Crystal, Symmetry, System, Method, Result
ordered Ga0.5Al0.5As, P2/m, -, PBEsol, volume 23.4 A^3/atom
YNiP2, I-4m2, -, r2SCAN+rVV10, computed band-gap energy 0.00 eV
BaSr2Ga4O9, R32, -, HLE17, harmonic mean of the directional hole effective masses 2.150 m_e
WTa3Se4Te4, P3m1, -, r2SCAN+rVV10, volume 24.2 A^3/atom
Mg2Pb2SnS5, R3m, +1.2% uniaxial strain along [0001], HSE06, volume 22.6 A^3/atom
CdAlBiTe, Cm, -, r2SCAN, volume 33.6 A^3/atom
TiSn3S6Te2, P3m1, -1.5% uniaxial strain along [11-20], r2SCAN+D3(BJ), lowest zone-center optical phonon frequency (negative if imaginary) 15.47 cm-1
InTe, Fm-3m, +1.2% biaxial strain in the (111) plane, r2SCAN, density of electronic states g(E) within roughly 0.2 eV on either side of the Fermi level 0.488 states/eV per atom; average Fermi velocity 9.289 10⁵ m/s; strain energy per atom 1.774 meV atom⁻¹; average in-plane stress (tensile positive) 0.745 GPa
SrRuTeO6, P312, at 5 GPa, MACE-MPA-0 (machine-learned potential), lowest zone-center optical phonon frequency (negative if imaginary) 128.9 cm-1
B2AlInPAs3, Cm, -, r2SCAN, ΔHf -0.02 eV/atom
YInSSe, R3m, -, PBEsol on HSE06 bands + SOC, "orientation-averaged electron mobility at 300 K 27.66 cm²/Vs; electron mobility perpendicular to the c axis at 300 K 26.38 cm²/Vs; electron mobility along the c axis at 300 K 30.21 cm²/Vs; 300 K hole mobility μp, avg. over crystal directions 125.2 cm²/Vs; basal-plane hole mobility at 300 K 94.07 cm²/Vs; hole mobility parallel to c at T = 300 K 187.3 cm²/Vs"
Bi3InS6, R3m, +1.5% biaxial strain in the (0001) plane, rVV10, lowest zone-center optical phonon frequency (negative if imaginary) 19.87 cm-1